{"formula": "Co2CaF6", "sg": "P-31m", "xc": "r²SCAN+U", "mass per unit volume [g/cm³]": 3.83, "E_compound − E_competing phases [meV/atom]": 26}
{"formula": "GaSr3N3", "sg": "P6_3/m", "case": "bands: hse06, direction: fastest, kelvin: 300, field: 300, length: 50, mass: 0.5", "xc": "ensemble Monte Carlo (on r²SCAN's valleys corrected by HSE06, with an input set by hand)", "remark": "with an input chosen by hand", "average electron transit velocity for the first 50 nm traveled in a 300 kV/cm field [10⁷ cm/s]": 1.03, "electron mobility parallel to the electric field (Monte Carlo) [cm²/Vs]": 75}
{"formula": "Cu2CaO3", "sg": "Cmmm", "case": "temperature: 300, mass of: Ca, mass: 87.6", "xc": "Boltzmann equation in r²SCAN+U, with Ca's mass set to 87.6", "mean fractional linewidth ⟨Γ/ω⟩ at T = 300 K from the phonon BTE (r2SCAN+U, one element assigned a different mass) [%]": 4.07, "interband tunnelling share of the lattice thermal conductivity at 300 K (Boltzmann equation, r²SCAN+U, modified mass for one element) [%]": 8.65, "four-phonon scattering fraction for heat-carrying phonons at 300 K (BTE, r2SCAN+U, one element's mass changed) [%]": 13.2, "κ-weighted median phonon MFP at 300 K with mass substitution on one element (Boltzmann transport, r2SCAN with Hubbard U) [nm]": 6.0}
{"formula": "(100) cubic InKRb2F6 surface", "xc": "r2SCAN", "γ_surf [J/m^2]": 0.31}
{"formula": "Mn5GeB2", "sg": "I4/mcm", "xc": "r2SCAN", "maximum local magnetic moment [Bohr magnetons]": 2.65, "magnetization [T]": 1.44, "magnitude of the spin polarization at the Fermi level [%]": 25, "energetic preference for ferromagnetism over the lowest-lying alternative ordering [meV per magnetic atom]": 39}
{"formula": "Ba2CrNbO6", "sg": "P63/mmc", "xc": "Boltzmann equation in r²SCAN+U", "coherence fraction κC/κL at 300 K (r2SCAN+U, BTE) [%]": 10.18, "r2SCAN+U BTE mode-averaged phonon linewidth normalized by frequency at 300 K [%]": 1.62}
{"formula": "GaNiGe", "sg": "F-43m", "xc": "r2SCAN", "shear modulus of elasticity [GPa]": 46, "Young's modulus of elasticity [GPa]": 121}
{"formula": "α-beryllium dihydride", "xc": "HSE06", "theoretical direct gap Eg^dir [eV]": 6.72}